Computed values

Task: estimate the DFT (LDA) result for Ni2BaP2 (I4/mmm).
Answer: spin-fluctuation repulsion μs 0.14

Task: estimate the DFT (LDA) result for CsCl-type CoSc.
Answer: spin-fluctuation repulsion μs 0.50

Q: What does DFT (LDA) give for UZr2C3 (Immm)?
A: The spin-fluctuation repulsion μs is 0.19.

Task: estimate the DFT (LDA) result for NbTa2 (Fmmm).
Answer: spin-fluctuation repulsion μs 0.18